{"formula": "InGaHfF6", "sg": "C2, no. 5", "xc": "DFT (r2SCAN)", "mass per unit volume [g cm⁻³]": 4.45}
{"formula": "LaCr3Ti4O12", "sg": "Im-3, no. 204", "xc": "r2SCAN+U", "mass per unit volume [g cm⁻³]": 5.25}
{"formula": "Sr2Pd4BiSb3", "sg": "P-4m2, no. 115", "xc": "DFT (r2SCAN)", "mass per unit volume [g cm⁻³]": 8.15}
{"formula": "6H-perovskite Ba3CaRu2O9", "xc": "DFT (r2SCAN)", "mass per unit volume [g cm⁻³]": 6.01}